Calculated properties

When an ordered monolayer of the thiol C11H24OS (R-SH → RS* + ½ H2, R = 11-hydroxyundecyl) on bare Cu(100) (5.26 molecules per nm², 2 per cell) is calculated with r²SCAN+rVV10 on rev-vdW-DF2 geometries (remark: not checked against measurements), the work function Φ of the uncoated substrate is 4.66 eV.